DFT results

## Co (No. 225), in shear on (111) along [11-2], other stresses relaxed
r2SCAN results
remark: the same calculation in PBEsol missed its lab check; in PBEsol an instability sets in before the peak
theoretical strength in shear τ_th (first local maximum of the Cauchy stress): 4.69 GPa

## GeTe (No. 160), polar rhombohedral structure, in shear on (0001) along [-12-10], other stresses relaxed
PBEsol results
remark: the same calculation in r2SCAN missed its lab check; the functionals may not fail in the same way; the crystal gives way abruptly
theoretical strength in shear τ_th (first local maximum of the Cauchy stress): 0.39 GPa

## AlAs (No. 216), in shear on (001) along [100], other stresses relaxed
r2SCAN results
remark: this method missed its lab check
theoretical strength in shear τ_th (first local maximum of the Cauchy stress): 14.7 GPa
theoretical shear strength normalised by the shear modulus: 0.252

## NbN (No. 225), in shear on (111) along [1-10], other stresses relaxed
PBEsol results
remark: the same calculation in r2SCAN missed its lab check; in r2SCAN the structure is unstable, or nearly so, even before it's strained; earlier instabilities weren't tested
theoretical strength in shear τ_th (first local maximum of the Cauchy stress): 14.3 GPa

## WC (No. 187), WC-type structure, under a constant hydrostatic pressure of 8 GPa, in shear on (0001) along [1-100], other stresses relaxed, stress and strain counted from the hydrostatic state
PBEsol results
remark: not checked against measurements
theoretical strength in shear τ_th (first local maximum of the Cauchy stress): 39.6 GPa
engineering shear strain at peak shear stress: 15.8 %

## TaC (No. 225), in shear on (001) along [110], other stresses relaxed
r2SCAN results
remark: this method missed its lab check; in r2SCAN an instability sets in before the peak
theoretical strength in shear τ_th (first local maximum of the Cauchy stress): 37.1 GPa
theoretical shear strength normalised by the shear modulus: 0.194

## ZnSe (No. 216), in shear on (111) along [11-2], other stresses relaxed
PBEsol results
remark: the same calculation in r2SCAN missed its lab check; another distortion may set in much earlier
theoretical strength in shear τ_th (first local maximum of the Cauchy stress): 4.39 GPa

## NiAl3 (No. 62), cementite-type structure, axes c < a < b, in shear on (010) along [100], other stresses relaxed
r2SCAN results
remark: this method missed its lab check
theoretical strength in shear τ_th (first local maximum of the Cauchy stress): 11.8 GPa
theoretical shear strength normalised by the shear modulus: 0.173

## Ru2Al3 (No. 139), Os2Al3-type structure, in shear on (010) along [100], other stresses relaxed
PBEsol results
remark: the same calculation in r2SCAN missed its lab check; in r2SCAN an instability sets in before the peak
theoretical strength in shear τ_th (first local maximum of the Cauchy stress): 26.8 GPa

## ZnO (No. 186), wurtzite structure, under a constant hydrostatic tension of 2 GPa, in shear on (0001) along [1-100], other stresses relaxed, stress and strain counted from the hydrostatic state
HSE06 on r2SCAN geometries results
remark: not checked against measurements
theoretical shear strength estimated at the r2SCAN peak-stress strain: 9.87 GPa

## Ge3N4 (P63/m), β-Si3N4-type structure, in shear on (01-10) along [0001], other stresses relaxed
PBEsol results
remark: the same calculation in r2SCAN missed its lab check
theoretical strength in shear τ_th (first local maximum of the Cauchy stress): 10.8 GPa

## WS2 (No. 194), 2H polytype, in shear on (0001) along [1-100], other stresses relaxed
r2SCAN+rVV10 results
remark: this method missed its lab check
theoretical strength in shear τ_th (first local maximum of the Cauchy stress): 0.60 GPa
theoretical shear strength normalised by the shear modulus: 0.036

## Pd2Si (No. 189), Fe2P-type structure, in shear on (11-20) along [0001], other stresses relaxed
PBEsol results
remark: the same calculation in r2SCAN missed its lab check
theoretical strength in shear τ_th (first local maximum of the Cauchy stress): 12.9 GPa

## AlN (No. 216), in shear on (111) along [11-2], other stresses relaxed
RPBE results
remark: the same calculation in r2SCAN missed its lab check
theoretical strength in shear τ_th (first local maximum of the Cauchy stress): 12.1 GPa

## GaP (No. 216), in shear on (111) along [11-2], other stresses relaxed
PBEsol results
remark: the same calculation in r2SCAN missed its lab check; another distortion may set in much earlier
theoretical strength in shear τ_th (first local maximum of the Cauchy stress): 6.62 GPa

## GaSb (F-43m), in shear on (111) along [1-10], other stresses relaxed
r2SCAN results
remark: this method missed its lab check
theoretical strength in shear τ_th (first local maximum of the Cauchy stress): 4.77 GPa
theoretical shear strength normalised by the shear modulus: 0.167